NbTiSi4 (C2/m); WC; N(E) within ~0.4 eV of EF 0.388 states/eV per atom
TiNb2N3 (P4/mmm), fixed HfNb2N3 cell; r2SCAN; N(E) within ~0.4 eV of EF 0.505 states/eV per atom
ordered Pd2Ge0.5Si0.5 (Pmmn), at p = 6 GPa; r2SCAN; N(E) within ~0.4 eV of EF 0.404 states/eV per atom
W2TaReS8 (P-6m2); PBE+D3(BJ); N(E) within ~0.4 eV of EF 0.365 states/eV per atom; DOS spin polarization near EF 13.17 %; maximum site-projected spin moment 0.389 μ_B
ordered Ta0.5Nb0.5C (P4/mmm); PBE; N(E) within ~0.4 eV of EF 0.343 states/eV per atom; energy relative to the R-3m ordering 1.407 meV per atom
RuCo2NiSi8 (Cmmm); PBE; N(E) within ~0.4 eV of EF 0.335 states/eV per atom
FeNiO2 (C2/m), uniaxial [010] strain of -0.5%; PBEsol (remark: doubtful: the average over energy may be far from the value at the Fermi level itself, and can even change the other way); N(E) within ~0.4 eV of EF 0.724 states/eV per atom
Sr3NbTi2O9 (P4/mmm); PBEsol (remark: doubtful); N(E) within ~0.4 eV of EF 0.180 states/eV per atom
magnetite (Fe3O4), at p = 8 GPa; r2SCAN; N(E) within ~0.4 eV of EF 0.390 states/eV per atom; DOS spin polarization near EF -86.16 %; maximum site-projected spin moment 3.730 μ_B [observed: Fe3O4 (Fd-3m) at ambient pressure: ordered moment 3.82 μB (single crystal, for Fe, 298 K, A (tetrahedral) site, 1.2% Ti, room temperature uncertain)]
ordered Zr0.5Ti0.5SnTe4 (P2/m); PBE; N(E) within ~0.4 eV of EF 0.551 states/eV per atom
TiMo2SnS8 (C2/m), +0.75% uniaxial strain along [100]; PBE; N(E) within ~0.4 eV of EF 0.468 states/eV per atom
ordered Ta0.625Nb0.375C (R-3m); rev-vdW-DF2; N(E) within ~0.4 eV of EF 0.329 states/eV per atom